Simulation summary

formula; symmetry; case; theory; mean QTAIM charge q(S) of 6 atoms 2.4 Å from the centre of the defect [e]; mean QTAIM charge q(Mo) of 6 atoms 3.2 Å from the centre of the defect [e]; mean QTAIM charge q(S) of 3 atoms 4.0 Å from the centre of the defect [e]
2H-MoS2; P63/mmc; Ti on Mo's site, 2H polytype, at the measured lattice, charge 0; r2SCAN; -0.71; 1.25; -0.63